Simulation summary

monoclinic hafnium dioxide, complex of a Sr-for-Hf substitution and a Ta-for-Hf substitution, charge -2, spin 1/2, about C1 symmetry, nucleus: O with 3 Hf at 2.06 to 2.33 Å and 1 Ta at 2.29 Å, 2.29 Å from the atom with the most spin / HSE06 hybrid DFT / ¹⁷O isotropic hyperfine coupling constant: -0.29 MHz / anisotropic part b of the ¹⁷O hyperfine interaction (A∥ = a_iso + 2b): -3.51 MHz / ∫(ρ↑ − ρ↓) dV over the atom's Voronoi cell: 0.037 electrons / net p-electron spin within the atom's projector augmented-wave sphere: 0.006 electrons
theta-aluminium oxide in C2/m, no. 12, complex of a N-for-O substitution and a missing O atom, charge 0, spin 1/2, on the O site with 3 Al at a mean 1.83 Å and the O site with 4 Al at a mean 1.93 Å, about Cs symmetry, nucleus: O with 3 Al at 1.75 to 1.87 Å, 3.41 Å from the atom with the most spin, mean of 2 alike / PBEsol on HSE06 geometries (remark: this charge is never the stable one) / ¹⁷O isotropic hyperfine coupling constant: -8.26 MHz / anisotropic part b of the ¹⁷O hyperfine interaction (A∥ = a_iso + 2b): -1.94 MHz / quadrupolar coupling constant χ of oxygen-17: 3.75 MHz / ∫(ρ↑ − ρ↓) dV over the atom's Voronoi cell: 0.019 electrons